First-principles data

At the r2SCAN + spin-orbit coupling level, holes in monoclinic MgSn(PO4)2 (space group C2/m) shows a thermopower S with 1e+18 carriers/cm³ at 300 K of 684 uV/K, a thermopower S with 1e+19 carriers/cm³ at 300 K of 486 uV/K, a thermopower S with 1e+20 carriers/cm³ at 300 K of 292 uV/K and a thermopower S with 1e+21 carriers/cm³ at 300 K of 118 uV/K.
At the r2SCAN+rVV10 level, trigonal ordered CdSe0.8S0.2 (space group P3m1) shows a centroid of the Cd-projected phonon DOS of 100 cm^-1, a centroid of the Se-projected phonon DOS of 148 cm^-1 and a centroid of the S-projected phonon DOS of 235 cm^-1.